Computed values

ωB97M-V/SMD//B3LYP-D4 predicts that the aqueous cleavage of the Si-O bond of Si(CH3)2-O in the ring Si(CH3)2O(SiH2O)3 (a cluster model of a low-k organosilicate) by F⁻ (3 further explicit waters, etchant at 1 mol/L, associative path) (remark: this method missed its lab check) has an overall free-energy barrier ΔG‡ (25 °C, largest climb from the reactants or any earlier minimum) of 78.4 kJ mol⁻¹, a log10 of the pseudo-first-order Eyring rate constant per bond in s⁻¹ at 25 °C and 1 mol/L etchant of -0.9 and a dilute-limit log k at 25 °C (k = second-order Eyring rate constant per bond in M⁻¹ s⁻¹) of -0.9. r2SCAN ΔSCF on HSE06+D3(BJ) geometries gives a W atom (bonded to 5 Se at 2.47 to 2.54 Å; 3.0 Å from the defect's centre; 2.9 Å into the monolayer WSe2 from the other interface) at a Se vacancy with added 2 F (charge -2; 1.2 Å into the monolayer WSe2 from the interface) in a stack of amorphous HfO2 on monolayer WSe2 (remark: atoms' shifts narrowly missed their lab check; one small model of the interface) a W 4f core-level shift (CLS) referenced to the same atom in the defect-free cell of -1.27 eV. PW6B95-D3(BJ)//ωB97X-D3(BJ) predicts that an intermediate along the protonolysis pathway PtF₆(g) + HI(g) → PtF₅I(g) + HF(g) (triplet, whose only reacting bonds are the old Pt-F and the new H-F) (remark: not checked against measurements; strong spin-orbit coupling is left out) has a ΔH_298 with respect to the isolated reactants of -246.1 kJ mol⁻¹. PBEsol ΔSCF on r2SCAN+rVV10 geometries predicts that an N atom (bonded to 2 H and N, and to Si of the surface) of intact adsorbed N2H4 on F-covered α-cristobalite SiO₂(101) (F coverage = 4.9 nm⁻²) (surface coverage 0.61 nm⁻²) (remark: its lab check passed, but had no case like this) has a N 1s binding energy (referenced to the vacuum level of the adsorbate-free surface, calibrated to one measured line) of 407.99 eV. DD-PBE0 on HSE06 geometries predicts that substitutional Y on the Al site complexed with a N vacancy in AlN (charge +2, spin 1/2, about Cs symmetry, nucleus: N with 4 Al at 1.85 to 1.94 Å, 1.85 Å from the atom with the most spin, mean of 2 alike) has a ¹⁴N isotropic hyperfine coupling constant of 5.37 MHz, an axial part b of the ¹⁴N hyperfine interaction (A∥ = a_iso + 2b) of 0.91 MHz, a ¹⁴N nuclear quadrupole coupling constant of 0.70 MHz and a spin density integrated over the atom's Voronoi cell of 0.018 electrons. optB86b-vdW on r2SCAN geometries predicts that Zr diffusing by the vacancy mechanism in Pd₂Si (P6̄2m) (substituting for Pd, as a complex with a vacant Pd site) (remark: not checked against measurements; the whole cell distorts, so it may depend on the cell's size) has a vacancy–solute binding energy, positive for attraction of 0.17 eV. r2SCAN molecular dynamics gives the recoil ejection of SiH from the surface of Si0.5Ge0.5(100)-(2×1), with one H on each dimer atom, then modified (added O: 3.3 per nm²) (kick along the outward normal to the group SiH as a whole, which has 1 Si-Ge and 2 Si-O bonds to the surface and whose Si lies 1.36 Å below the highest atom, 1.22 nm² cell at 0 K, one trajectory after a recoil of 15.58 eV) a height gain of the SiH after 66.25 fs of 3.52 Å and a height gain of the SiH after 86.55 fs of 4.00 Å. HISS gives substitutional W on the Hf site complexed with interstitial H in m-HfO₂ (M_tot = 2 μ_B at q = +1, M_tot = 1 μ_B at q = 0, metastable state at q = +1) (remark: such values missed their lab check) a vertical photoionization energy for electron emission from charge state 0 of 5.78 eV.